Compound & Space group & Theory & PBEsol band gap excluding f states (at the Hubbard-I valence) [eV] \\
\hline
O₃Sm₂ & Cmc2₁ & DFT-PBEsol & 2.9 \\